Simulation summary

Crystal, Space group, System, Functional, Remark, Result, expt.
NiSi2, Fm-3m, -2.25% biaxial strain in the (110) plane, DFT (PBEsol), -, resistivity at 300 K 10.8 μΩ cm, unstrained NiSi2 (Fm-3m): resistivity 50 μΩ cm
rhombohedral MgCd2InPd6Si2, R3m, -, AM05, doubtful: it includes the strain energy of another functional's geometry, formation energy -0.55 eV per atom, -
cubic caesium germanium bromide, Pm-3m, -, r2SCAN meta-GGA, -, highest zone-centre vibration of the computed cell 159.8 cm⁻¹, -
rhombohedral La2Rh, R-3m, -, SevenNet-0 (machine-learned potential), -, lowest optical phonon at the zone centre (negative if imaginary) 75.01 cm⁻¹, -
triclinic InGaTeS5, P1, -, HSE06 hybrid DFT, -, calculated band gap 2.84 eV, -
triclinic CuSnF6, P-1, -, CHGNet 0.3.0 (machine-learned potential), without LO-TO splitting, highest zone-center phonon frequency 516 cm⁻¹, -
rhombohedral PbCd5Te5S, R3, -, DFT-LDA, doubtful: it includes the strain energy of another functional's geometry, formation energy -0.32 eV per atom, -
tetragonal Ge5SSe4, I4/mmm, -, MACE-MPA-0 (machine-learned potential), -, bulk modulus 62 GPa, -
orthorhombic BaPb2SrO4, Cmmm, -, r2SCAN meta-GGA, -, formation energy -1.97 eV per atom, -
orthorhombic Hg4SSeTe2, Amm2, -, r²SCAN+SOC, -, calculated band gap 0.00 eV, -
tetragonal Na2InGaTe4, I-42m, -, DFT-LDA, -, lowest optical phonon at the zone centre (negative if imaginary) 33.27 cm⁻¹, -
tetragonal Hf2MoAu, P4/mmm, -, vdW-DF3-opt2, -, density of states within about 0.2 eV of the Fermi level 0.750 states/eV per atom; mean Fermi velocity 4.230 10⁵ m/s, -
2H-MoTe2, P63/mmc, "-1.5% uniaxial strain along [1-100], other dimensions held", rVV10, -, lowest optical phonon at the zone centre (negative if imaginary) 23.51 cm⁻¹, -
BaScAgTe3, Cmcm, -, DFT (PBEsol), -, volume 29.3 Å³ per atom, -
AlHfTaO6, P42nm, -, DFT (PBEsol), without LO-TO splitting, highest zone-center phonon frequency 833 cm⁻¹, -
monoclinic In3Ga2P2As3, C2, -, PET-MAD-S 1.6 (machine-learned potential), -, lowest optical phonon at the zone centre (negative if imaginary) 72.94 cm⁻¹, -
VRh2Ag, Ama2, -, vdW-DF-cx, -, density of states within about 0.2 eV of the Fermi level 0.659 states/eV per atom, -
monoclinic Sr2AgAuO4, C2/m, -0.5% biaxial strain in the (100) plane, HSE06 hybrid DFT, -, "calculated smallest direct gap 1.864 eV; energy relative to the unstrained cell 0.349 meV/atom; mean in-plane stress, positive in tension -0.693 GPa", -
monoclinic KInSTe, Cc, -, BEEF-vdW, -, volume 36.1 Å³ per atom, -
rhombohedral MgCd3S2Se2, R3m, +2% biaxial strain in the (0001) plane, DFT-LDA, -, volume 20.7 Å³ per atom, -
trigonal Na2CdTe2, P3m1, -, DFT (PBEsol), without LO-TO splitting, highest zone-center phonon frequency 212 cm⁻¹, -
CaCuB, P-6m2, -, N12, doubtful: it relaxed to a cell whose proportions differ from the given one's by over 8%, formation energy 0.28 eV per atom, -
Pd2Ga2Ge, P-3m1, -, HSE06 hybrid DFT, -, calculated band gap 0.00 eV, -
orthorhombic BaCuSn, Imm2, -, DFT (PBEsol), -, longitudinal speed of sound in a polycrystal 3.349 km/s; transverse speed of sound in a polycrystal 1.919 km/s; elastic Debye temperature 212.8 K, -
tetragonal Cs2SCl4IBr, I4mm, -, HSE06 hybrid DFT, -, lowest optical phonon at the zone centre (negative if imaginary) 29.18 cm⁻¹, -
tetragonal MgTiCuIn, P4mm, -, SG4, -, lowest optical phonon at the zone centre (negative if imaginary) 97.40 cm⁻¹, -
La3Sb2Te, P-3m1, -, r2SCAN meta-GGA, -, formation energy -1.67 eV per atom, -
Y2In3Ga3As8, P3m1, -, PET-OMat-S (machine-learned potential), -, volume 28.5 Å³ per atom, -
tetragonal CuBS2, I-42d, -, PET-OMAD-S (machine-learned potential), -, shear modulus (Hill average) 63.52 GPa; Young's modulus (Hill average) 162.3 GPa; elastic constant C11 183.8 GPa; elastic constant C12 95.10 GPa; elastic constant C13 92.54 GPa; elastic constant C33 169.2 GPa, -
monoclinic Hf3ZrTa2Nb2Ge4, C2, -, r2SCAN meta-GGA, -, density 11.06 g/cm³; mean distance to the nearest neighbour 2.758 Å; lattice constant a 5.451 Å; lattice constant b 14.81 Å; lattice constant c 5.451 Å; β of the conventional cell 90.94 °, -
LiNbO3-type ZnTiO3, R3c, -1.6% uniaxial strain along [1-100], DFT (PBEsol), without LO-TO splitting, highest zone-center phonon frequency 772 cm⁻¹, -
Sc4N2SbTe, P-6m2, -, SevenNet-0 (machine-learned potential), -, elastic constant C44 51.81 GPa; Poisson's ratio (Hill average) 0.307; longitudinal speed of sound in a polycrystal 5.546 km/s; transverse speed of sound in a polycrystal 2.926 km/s; elastic Debye temperature 378.1 K, -